Calculated properties

| Formula | Space group | Case | Theory | Remark | Result |
|---|---|---|---|---|---|
| V-Au compound V<sub>5</sub>Au | Cmmm, no. 65 | - | GGA-PBEsol | - | bulk modulus B 203 GPa |
| InAlPSb | Pmm2, no. 25 | -2% biaxial strain in the (001) plane | SevenNet-l3i5+D3(BJ) (machine-learned potential) | - | cell volume per atom 26.6 Å3/atom |
| tetragonal BaO2 | I4/mmm | - | GGA-PBEsol | doubtful | orientationally averaged effective hole mass (harmonic average) 2.678 m0 |
| Cd<sub>2</sub>SnPbAs<sub>4</sub> (cadmium tin lead arsenide) | I-42m, no. 121 | - | PET-MAD-S 1.6 (machine-learned potential) | without LO-TO splitting | highest Γ-point phonon frequency 218 cm^-1 |
| Co5Al4Ge | P4/mmm | - | r²SCAN | - | cell volume per atom 11.4 Å3/atom |
| Ba<sub>2</sub>SiGeO<sub>6</sub> | P2<sub>1</sub>, no. 4 | - | DD-PBE0 | - | computed E<sub>g</sub>^dir 7.472 eV |
| CsRbAuF6 | Cm | +3% biaxial strain in the (010) plane | r2SCAN+SOC | doubtful: the average over energy may be far from the value at the Fermi level itself, and can even change the other way | density of states within about 0.2 eV of the Fermi energy 0.604 states/eV per atom |
| eta-AuSn<sub>4</sub> | Ccce, no. 68 | - | TASK | - | density of states within about 0.4 eV of the Fermi energy 0.370 states/eV per atom |
| ZnAl2ZrN4 | Pm | - | PET-MAD-S 1.6+D3(BJ) (machine-learned potential) | without LO-TO splitting | highest Γ-point phonon frequency 767 cm^-1 |
| Mg<sub>4</sub>Se<sub>3</sub>O | P-43m, no. 215 | - | MACE-MPA-0 (machine-learned potential) | - | lowest optical-branch frequency at the BZ center (negative for an imaginary mode) 81.56 cm^-1 |
| Y-Al compound Y<sub>2</sub>Al | I4/mcm, no. 140 | - | r²SCAN | - | density of states within about 0.2 eV of the Fermi energy 1.367 states/eV per atom; direction-averaged ω<sub>p</sub> 3.215 eV; in-plane Drude plasma frequency 2.685 eV; ω<sub>p</sub> ∥ c 4.074 eV; (ρλ)_avg over directions 15.51 10⁻¹⁶ Ω m²; in-plane ρλ product 18.39 10⁻¹⁶ Ω m² |
| Co4N | Pm-3m | +1% uniaxial strain along [111] | WC | - | net magnetic moment μ 1.24 μB/atom |